Calculated properties

When the reaction Mg-O + HF → Mg-F + H-O of one molecule with one Mg-O bond in MgSiO3 (amorphous) (at one 2.02 Å bond picked for a low product, with the attacked Mg bonded to 5 O, and the leaving O to 1 Si and 2 Mg at angles of 91° and 137° to the bond, before the molecule comes) is calculated with r2SCAN+rVV10 (remark: a learned potential made the glass), the attacked-Mg Bader charge is 1.72 e and the partial charge (Bader) on the leaving O is -1.63 e.